First-principles data

With transition-state theory on rev-vdW-DF2//r²SCAN+rVV10, we obtain for tetrakis(dimethylamido)hafnium adsorbed on a full inhibitor layer of butanethiol (bound by BuSH → C4H9S* + ½ H2; 5.0 per nm²), less one molecule per cell, on (110)-oriented Mo with a (2×1) superstructure of O in threefold hollows (one O per two surface Mo atoms) (lateral cell area 1.82 nm², under 10 Pa of gas) (remark: not checked against measurements; the reference layer relaxed to a lower form; with estimated vibrations) a log10 of the equilibrium fractional coverage by the intact molecule, ignoring reactions (250 °C) of -10.2.

Calculations on tetrakis(tert-butoxo)hafnium adsorbed on a full inhibitor layer of (dimethylamino)trimethylsilane (bound by SiMe3(NMe2) → SiC5H14N* + ½ H2; 1.9 per nm²) on clean Ru(0001) (lateral cell area 1.57 nm², under 10 Pa of gas) with transition-state theory on rev-vdW-DF2//r²SCAN+rVV10 (remark: not checked against measurements; with estimated vibrations) yield a log10 of the equilibrium fractional coverage by the intact molecule, ignoring reactions (250 °C) of -11.8.

With transition-state theory on r²SCAN+rVV10, we obtain for tetrakis(dimethylamido)hafnium adsorbed on a full inhibitor layer of butanoic acid (bound by nPrCOOH + OH* → C4H7O2* + H2O; 5.0 per nm²) on amorphous HfO2 with 6.7 OH per nm² (1.19 nm² cell, gas at 10 Pa) (remark: not checked against measurements; one patch of a glass that a learned potential made; with estimated vibrations) a log10 of the equilibrium fractional coverage by the intact molecule, ignoring reactions (250 °C) of -9.4.

Calculations on HfCl4 adsorbed on a full inhibitor layer of butanal (bound by butanal → C4H7O* + ½ H2; 5.4 per nm²), less one molecule per cell, on clean Pt(111) (lateral cell area 1.67 nm², under 10 Pa of gas) with transition-state theory on rev-vdW-DF2//r²SCAN+rVV10 (remark: not checked against measurements; the reference layer relaxed to a lower form; with estimated vibrations) yield a log10 of the equilibrium fractional coverage by the intact molecule, ignoring reactions (250 °C) of -5.8.

Calculations on bis(ethylcyclopentadienyl)ruthenium adsorbed on a full inhibitor layer of butanoic acid (bound by nPrCOOH → C4H7O2* + ½ H2; 6.1 per nm²) on clean Cu(111) (lateral cell area 1.48 nm², under 10 Pa of gas) with transition-state theory on r²SCAN+rVV10 (remark: not checked against measurements; with estimated vibrations) yield a log10 of the equilibrium fractional coverage by the intact molecule, ignoring reactions (250 °C) of -10.2.

Calculations on tetrakis(ethylmethylamido)hafnium adsorbed on H-terminated Si(110) (one H per top-layer Si atom) (lateral cell area 1.25 nm², under 10 Pa of gas) with transition-state theory on optB88-vdW//r²SCAN+rVV10 (remark: not checked against measurements; crowded by its periodic images) yield a log10 of the equilibrium fractional coverage by the intact molecule, ignoring reactions (250 °C) of -5.8.

Calculations on H2 adsorbed on methylated amorphous SiO2 (a model of SiOCH), with 2.8 Si-CH3 and 1.4 OH per nm², carrying the product of O-H* + Mo(PhEt)2 → O-Mo(PhEt)(PhEt·H)* (1.45 nm² cell, gas at 10 Pa) with transition-state theory on optB88-vdW//r²SCAN+rVV10 (remark: not checked against measurements; one patch of a glass that a learned potential made; the precursor's own reaction is doubtful; the slab may have a lower form) yield a log10 of the equilibrium fractional coverage by the intact molecule, ignoring reactions (250 °C) of -7.6.

With transition-state theory on r²SCAN+rVV10, we obtain for Mo(CO)6 adsorbed on a full inhibitor layer of butanethiol (bound by BuSH → C4H9S* + ½ H2; 5.6 per nm²), less one molecule per cell, on bare TiN(100) slab (lateral cell area 1.78 nm², under 10 Pa of gas) (remark: not checked against measurements; the reference layer relaxed to a lower form; with estimated vibrations) a log10 of the equilibrium fractional coverage by the intact molecule, ignoring reactions (250 °C) of -9.5.

Calculations on bis(ethylcyclopentadienyl)ruthenium adsorbed on a full inhibitor layer of octylphosphonic acid (bound by OctPO3H2 + NH2* → PC8H18O3* + NH3; 4.3 per nm²), less one molecule per cell, on a-Si<sub>3</sub>N<sub>4</sub> with 4.3 NH<sub>2</sub>/nm² and 4.3 NH/nm² (lateral cell area 1.16 nm², under 10 Pa of gas) with transition-state theory on r²SCAN+rVV10 (remark: not checked against measurements; one patch of a glass that a learned potential made; the reference layer relaxed to a lower form; the slab has a lower form; with estimated vibrations) yield a log10 of the equilibrium fractional coverage by the intact molecule, ignoring reactions (250 °C) of -9.4.

Calculations on tris(methylcyclopentadienyl)yttrium adsorbed on a full inhibitor layer of aniline (bound by aniline → C6H6N* + ½ H2; 2.7 per nm²) on clean W(110) (lateral cell area 1.48 nm², under 10 Pa of gas) with transition-state theory on rev-vdW-DF2//r²SCAN+rVV10 (remark: not checked against measurements; with estimated vibrations) yield a log10 of the equilibrium fractional coverage by the intact molecule, ignoring reactions (250 °C) of -6.7.

With transition-state theory on r²SCAN+rVV10, we obtain for MoF6 adsorbed on Ge(100)-(2×1) with two H per dimer, one on each dimer atom (lateral cell area 1.28 nm², under 10 Pa of gas) (remark: not checked against measurements; an electron probably moves on adsorption) a log10 of the equilibrium fractional coverage by the intact molecule, ignoring reactions (250 °C) of -4.9.

Calculations on bis(ethylcyclopentadienyl)ruthenium adsorbed on a full inhibitor layer of acetic acid (bound by AcOH + OH* → C2H3O2* + H2O; 3.8 per nm²), less one molecule per cell, on native-oxide model for ruthenium consisting of a disordered RuO<sub>2</sub> layer on Ru(0001) with 3.8 OH per square nanometre (lateral cell area 1.57 nm², under 10 Pa of gas) with transition-state theory on rev-vdW-DF2//r²SCAN+rVV10 (remark: not checked against measurements; a better pose may have been missed; its electronic state is in doubt; one patch of a glass that a learned potential made; the reference layer relaxed to a lower form; with estimated vibrations) yield a log10 of the equilibrium fractional coverage by the intact molecule, ignoring reactions (250 °C) of -7.7.

Calculations on bis(ethylcyclopentadienyl)ruthenium adsorbed on a full inhibitor layer of aniline (bound by aniline + OH* → C6H6N* + H2O; 2.7 per nm²) on amorphous MoO3 with 4.1 OH per nm² (a model of molybdenum's native oxide) (1.46 nm² cell, gas at 10 Pa) with transition-state theory on optB88-vdW//r²SCAN+rVV10 (remark: not checked against measurements; one patch of a glass that a learned potential made; with estimated vibrations) yield a log10 of the equilibrium fractional coverage by the intact molecule, ignoring reactions (250 °C) of -2.9.

With transition-state theory on r²SCAN+rVV10, we obtain for bis(dimethylamino)dimethylsilane adsorbed on OH-terminated wz-CoO(0001), 5.7 bridge-bonded OH per nm², a model for cobalt's native oxide (lateral cell area 1.40 nm², under 10 Pa of gas) (remark: not checked against measurements; includes a rearrangement of the surface) a log10 of the equilibrium fractional coverage by the intact molecule, ignoring reactions (250 °C) of -8.0.

Calculations on H2 adsorbed on a full inhibitor layer of trimethoxy(propyl)silane (bound by Si(nPr)(OMe)3 → SiC5H13O2* + CH3O*; 1.3 per nm²) on clean C54-TiSi<sub>2</sub>(001) surface (lateral cell area 1.57 nm², under 10 Pa of gas) with transition-state theory on r²SCAN+rVV10 (remark: this method missed its lab check on layers' densities and losses; the slab has a lower form) yield a log10 of the equilibrium fractional coverage by the intact molecule, ignoring reactions (250 °C) of -7.0.

With transition-state theory on rev-vdW-DF2//r²SCAN+rVV10, we obtain for tetrakis(dimethylamido)zirconium adsorbed on a full inhibitor layer of aniline (bound by aniline + OH* → C6H6N* + H2O; 2.3 per nm²), less one molecule per cell, on hydroxylated monoclinic ZrO<sub>2</sub> (-111) surface with a bridging OH density of 4.5 nm⁻² (lateral cell area 1.33 nm², under 10 Pa of gas) (remark: not checked against measurements; with estimated vibrations) a log10 of the equilibrium fractional coverage by the intact molecule, ignoring reactions (250 °C) of -6.7.